HSE06 on r²SCAN geometries run on amorphous InGaZnO4 of low density (5.53 g/cm³), Zn atom (bonded to 4 O; 3.45 Å from the defect) at interstitial H (charge -1; as H on metal; nearest metals In at 1.8 Å, In at 2.0 Å, In at 3.3 Å, Zn at 3.4 Å and Ga at 3.4 Å) (remark: such values missed their lab check; a learned potential made the glass; usually not the lowest form at this charge; the sign means little, as η is near 1) finished: nuclear quadrupole coupling constant C_Q of ⁶⁷Zn = 10.5 MHz